Simulation summary

Crystal, Space group, System, Theory, Remark, Result
LiTiB4, P6/mmm, -, r2SCAN meta-GGA, -, formation energy -0.57 eV per atom
TeSe2, P2/c, (012) facet, r2SCAN meta-GGA, perhaps lowered by a distortion, surface energy 0.10 J/m²